Within PBEsol ΔSCF on r2SCAN+rVV10 geometries, a C atom (bonded to 2 F, and to O of the surface) of intact adsorbed CF2 on hydroxyl-covered MgO(111) bearing 13.1 bridge-bonded OH per nm² (coverage 1.09 × 10¹⁴ cm⁻²) (remark: its lab check passed, but had no case like this; at best metastable, as a reacted form is lower) is found to have a core-level C 1s binding energy (from the vacuum level of the adsorbate-free surface, calibrated to one measured line) of 291.55 eV.
Within RPBE ΔSCF on r2SCAN+rVV10 geometries, a C atom (bonded to O and 2 C, and to 2 Ta of the surface) of intact adsorbed acetylacetone (enol) on clean Ta(110) surface (coverage 0.81 × 10¹⁴ cm⁻²) (remark: its lab check passed, but had no case like this) is found to have a core-level C 1s binding energy (from the Fermi level, calibrated to one measured line) of 285.76 eV.
A C atom (in C6H13O3V; bonded to O and 2 C) of the adsorbed product of the step O-VO(OiPr)2* + H → O-VO(OiPr)(OCMe2)* + H2 (earlier: VO(OiPr)3 binds at O-H and loses OiPr as iPrOH) on α-cristobalite SiO2 (101) with silanol number α_OH = 4.9 nm⁻² (single silanols) (coverage 0.61 × 10¹⁴ cm⁻²) was studied in PBEsol ΔSCF on r2SCAN+rVV10 geometries (remark: its lab check passed, but had no case like this; the product may have lower forms; less sure, as electrons probably drifted into a level that the hole pulls down), where its core-level C 1s binding energy (from the vacuum level of the adsorbate-free surface, calibrated to one measured line) equals 292.16 eV.
Within HSE06 ΔSCF on r2SCAN+rVV10 geometries, a C atom (bonded to O and W; one of 5 alike) of intact adsorbed W(CO)6 on bare monoclinic ZrO2(-111) (coverage 0.75 per nm²) (remark: its lab check passed, but had no case like this) is found to have a core-level C 1s binding energy (from the vacuum level of the adsorbate-free surface, calibrated to one measured line) of 291.76 eV.
Within RPBE ΔSCF on r2SCAN+rVV10 geometries, a C atom (bonded to H, 2 C and Mo, and to Ru of the surface; C-C 1.43 Å, C-Mo 2.38 Å, C-surface Ru 2.49 Å) of intact adsorbed Mo(C6H6)2 on bare Ru(0001) (coverage 0.99 per nm²) (remark: its lab check passed, but had no case like this; partly dissociated, with a bond stretched by over 18%; at best metastable, as a reacted form is lower) is found to have a core-level C 1s binding energy (from the Fermi level, calibrated to one measured line) of 284.60 eV.
Within HSE06 ΔSCF on r2SCAN+rVV10 geometries, a C atom (bonded to 2 H, C and Al; one of 2 alike) of intact adsorbed AlEt3 on pristine GaAs(110) (coverage 0.74 × 10¹⁴ cm⁻²) (remark: its lab check passed, but had no case like this; partly dissociated, with a bond stretched by over 18%) is found to have a core-level C 1s binding energy (from the vacuum level of the adsorbate-free surface, calibrated to one measured line) of 288.55 eV.
Within r2SCAN ΔSCF on r2SCAN+rVV10 geometries, a C atom (bonded to H and 3 F) of intact adsorbed CHF3 on amorphous HfO2 with 6.7 F per nm² (coverage 0.84 per nm²) (remark: its lab check passed, but had no case like this; one small patch, and a learned potential made the glass; the surface is metastable, as it has a lower form; less sure, as electrons probably drifted into a level that the hole pulls down) is found to have a core-level C 1s binding energy (from the vacuum level of the adsorbate-free surface, calibrated to one measured line) of 298.54 eV.
A C atom (bonded to 3 H and N; C-N 1.48 Å; one of 2 alike) of intact adsorbed Ta(NMe2)5 on pristine (010) facet of Pnma NiSi (smallest lattice constant b) (coverage 0.44 × 10¹⁴ cm⁻²) was studied in RPBE ΔSCF on r2SCAN+rVV10 geometries (remark: its lab check passed, but had no case like this; the thin slab distorts; the surface is metastable, as it has a lower form; at best metastable, as a reacted form is lower), where its core-level C 1s binding energy (from the Fermi level, calibrated to one measured line) equals 285.58 eV.